First-principles data

According to LAK, Au₃CuSn₄ (#10) (-0.8% biaxial strain in the (010) plane) has a computed E_g of 0.00 eV.
According to DFT-LDA, a 2D sheet of HfNBr has an in-plane ⟨Y_2D⟩ of 147.5 N/m.
At the DFT (PBE) level, ordered Mg₀.₅Zn₀.₅O (#156) (+1% biaxial strain in the (0001) plane) (remark: without LO-TO splitting) shows a top zone-centre optical mode of 508 cm-1.
According to DFT (PBEsol), In₅Al₂PAs₆ (#44) (-1.5% biaxial strain in the (001) plane) has an energy relative to the unstrained structure of 3.225 meV per atom and a mean in-plane normal stress in the tension-positive convention of -1.321 GPa.
At the PBE+U level, Cu₆V₂O₇ (#14) shows a largest local magnetic moment (spin contribution) of 1.120 μ_B.
According to PBE+D3(BJ), Sb₂Se (#129) has an average volume per atom of 25.4 A^3/atom.
At the PET-OMat-S (machine-learned potential) level, PtCu₆ (#166) shows a ΔH_f of -0.03 eV atom⁻¹.
According to GW (G0W0 from PBE), rhombohedral BaTiO₃ has a computed E_g of 4.29 eV. As measured, BaTiO3 (P4mm) has a band gap of 3.23 eV.
According to DFT (PBE), Ag₂GaAlTe₄ (#82) has an average volume per atom of 31.4 A^3/atom.
According to DFT (PBEsol), Mn₄HgPb (#187) (remark: not the ground state) has a ΔH_f of 0.50 eV atom⁻¹.
According to SevenNet-l3i5 (machine-learned potential), Sc₂TlPAs₂ (#187) has a softest optical mode frequency at q = 0 (negative if unstable) of -41.51 cm-1.
According to DFT (PBE), L12 Pt3Fe (Pm-3m) has a DOS near E_F (about ±0.2 eV) of 1.086 states/eV per atom, an average v_F of 3.280 10⁵ m/s, a spin polarisation of the electronic states near the Fermi level of -36.01 % and a largest local magnetic moment (spin contribution) of 3.224 μ_B. As measured, it has an ordered moment of 3.3 μB (Cu3Au type, for Fe, atomically ordered, neutron diffraction).